compound & case & method & remark & result \\
\hline
W(110) with a terrace F coverage of 3.5 nm⁻² & etch step *WF2 + *F → WF3(g) (the W is an adatom, and takes F from the terrace), lateral cell area of 1.13 nm² & RPBE//r²SCAN+rVV10 & not checked against measurements & reaction energy with the products still adsorbed 0.87 eV; reaction energy to the most stable adsorbed product state found -0.10 eV \\
amorphous InGaZnO₄ with a low mass density of 5.53 g cm⁻³ & O atom (bonded to 2 In, 1 Ga and 1 Zn; 2.63 Å from the defect) at an O vacancy holding one H (charge -1; as H on metal; the missing O was bonded to 1 In, 1 Ga and 1 Zn; nearest metals Zn at 1.8 Å, In at 2.4 Å, Ga at 2.8 Å, In at 2.9 Å and Zn at 3.0 Å) & DFT (r2SCAN) & such values missed their lab check; a learned potential made the glass; metals trap two of the electrons, and in HSE06 such forms are almost never as stable as charge +1; includes a lasting rearrangement of the glass & ¹⁷O quadrupole coupling constant (C_Q) -2.08 MHz; asymmetry parameter of the nuclear quadrupole interaction 0.59 \\
RuAl(110) (clean surface) & surface Al atom (bonded to 6 Ru and 4 Al, and to Hf of the adsorbate; 0.1 Å above the adsorbate-free surface's top heavy atom) beside intact adsorbed HfCp(NMe2)3, θ = 1.00 nm⁻² & RPBE ΔSCF on r²SCAN+rVV10 geometries & its lab check passed, but had no case like this; partly dissociated, with a bond stretched by over 18%; at best metastable, as a reacted form is lower & ΔE_B(Al 2p3/2) relative to the substrate line 0.45 eV \\
Mn at the Σ3 (111)[1-10] symmetric tilt grain boundary (coherent twin) in fcc Rh & substituting for Rh, 1.33 solute atoms per nm² & PBEsol + Landauer transport & the same calculation in r2SCAN missed its lab check on pure metals' clean boundaries; what a magnetic solute adds depends strongly on the functional; may not be converged & additional specific resistance due to the solute 0.0413 fΩ m²; specific resistance (resistance × area) 0.119 fΩ m²; R̄ 20.8 %; Landauer conductance per unit area 1.742 ×10¹⁵ S/m² \\
amorphous 1:1:4 indium-gallium-zinc oxide & Zn atom (bonded to 4 O; 3.57 Å from the defect) at interstitial H (charge -1; as a hydroxyl; nearest metals Zn at 2.2 Å, Zn at 2.4 Å, Zn at 2.4 Å, Ga at 2.6 Å and In at 2.9 Å) & LAK on r²SCAN geometries & such values missed their lab check; a learned potential made the glass; it may ionize in a larger cell; metals trap two of the electrons, and in HSE06 such forms are almost never as stable as charge +1 & nuclear quadrupole coupling constant C_Q of ⁶⁷Zn 18.1 MHz \\
reaction C2* → 2 C* on Si/Ti-terminated C54-TiSi2(131) (axes a < b < c) & - & RPBE//rev-vdW-DF2 & not checked against measurements; the surface itself rearranges & ΔE_rxn (species adsorbed separately) 0.84 eV \\
reaction IrO(EtCp)* → Ir(EtCp)* + O* on Ir(111) & - & rev-vdW-DF2 & - & Ir-O bond length in the transition state (breaking bond) 2.45 angstrom; ν_imag of the transition state (magnitude, slab frozen) 265 cm⁻¹; net Bader charge of the adsorbate at the transition state -0.29 e; ΔZPE‡ (forward) 0.01 eV \\
hydroxylated monoclinic HfO₂(1̄11) surface (2.3 terminal OH/nm², 2.3 bridging OH/nm²) & surface Hf atom (bonded to 6 O, and to C of the adsorbate; 1.6 Å below the adsorbate-free surface's top heavy atom) beside intact adsorbed RuCp2, θ = 0.76 nm⁻² & r²SCAN on r²SCAN+rVV10 geometries & less sure, as electrons probably drifted into a level that the hole pulls down & atoms-in-molecules (AIM) charge on Hf with the core vacancy present and its charge counted 2.75 e \\
Cu(111) with subsurface interstitial H & 5 H* per cell, areal density 9.9 nm⁻², weakest-binding one moved to its minimum-energy site in the first 2.15 Å under the surface, other H* staying adsorbed & r²SCAN+rVV10 on rescaled rev-vdW-DF2 geometries & the same calculation in rev-vdW-DF2 missed its lab check on pure metals & E_rel with respect to H_ads 0.66 eV \\
Be/Si co-substituted wurtzite AlN with cation-site fractions of 12.5% Be and 12.5% Si & unstressed single-domain crystal, disorder represented by a single Al₃₆Be₆Si₆N₄₈ quasirandom cell & hybrid DFT (HSE06) & not checked against measurements & stress-form piezoelectric constant (e33) 1.28 C/m²; stress-form piezoelectric constant (e31) -0.51 C/m²; stress-form piezoelectric constant (e15) -0.26 C/m²; thin-film piezoelectric stress constant e31,f (clamped) -0.88 C/m² \\
adsorbed ClF₃ on Si(111):H with every surface Si site bearing one H & molecular adsorbate, areal density 0.87 nm⁻² & r²SCAN+rVV10 & not checked against measurements; at best metastable, as a reacted form is lower in r2SCAN+rVV10 & E_ad (negative values indicate attraction to the surface) -0.34 eV \\
bare platinum(111) & tricarbonyl(trimethylenemethane)ruthenium adsorbed on a full inhibitor layer of (dimethylamino)trimethylsilane (bound by SiMe3(NMe2) → SiC5H14N* + ½ H2; 1.8 per nm²), supercell area 1.67 nm², p_gas = 10 Pa & transition-state theory on r²SCAN+rVV10 & not checked against measurements; it binds more strongly between the inhibitors; rates may be too high at low temperature; with estimated vibrations & log10 of the equilibrium fractional coverage of the molecular (non-dissociated) precursor state at 250 °C, ignoring its reactions -9.2 \\
SiO₂/Si(001) (model 2) & Si atom (bonded to 1 O at 1.69 Å and 3 Si at 2.36 to 2.42 Å; 2.8 Å from the defect's centre; 2.6 Å into the Si from the interface) at a regular Si-Si bond with added Cl (charge -1; 1.1 Å into the Si from the interface) in a stack & hybrid DFT (HSE06) & one small model of the interface; the passivant doesn't stay bonded at the defect & IAO atomic charge of silicon in the electronic ground state 0.48 e \\
β-Si₃N₄(0001) substrate with reactive-site densities of 6.0 NH₂/nm² and 6.0 NH/nm² & reaction N-H* + Si2Cl6 → N-Si(SiCl3)Cl2* + HCl (first ligand exchange; SiCl3 = trichlorosilyl), 1.50 nm² slab cell & HSE06-D3(BJ)//r²SCAN+rVV10 & r2SCAN+rVV10 missed its lab check on barriers & activation barrier from the adsorbed state 0.71 eV; transition-state energy relative to the separated reactants -0.33 eV \\
CH₃CH(C)CH₃ adsorbed on Al-terminated γ-TiAl(110) & - & RPBE//rev-vdW-DF2 & the same calculation in rev-vdW-DF2 missed its lab check & formation energy referenced to gas-phase CH₄ and H₂ 3.93 eV \\
amorphous In-Ga-Zn oxide (In:Ga:Zn = 2:1:2) & O atom (bonded to 2 In and 2 Zn; 2.70 Å from the defect) at interstitial H (charge -1; as a hydroxyl; nearest metals Ga at 2.4 Å, Zn at 2.4 Å, Zn at 2.6 Å, Zn at 2.7 Å and Zn at 2.9 Å) & DFT (r2SCAN) & not checked against measurements; a learned potential made the glass; metals trap two of the electrons, and in HSE06 such forms are almost never as stable as charge +1; includes a lasting rearrangement of the glass; without the cell's charged background, about 0.2 eV higher per unit of positive charge; with the core hole its sign may differ & initial-state O 1s binding energy relative to the average for oxygen in the defect-free film 0.22 eV; O 1s BE shift (initial state only, same atom, defective minus pristine) 0.03 eV \\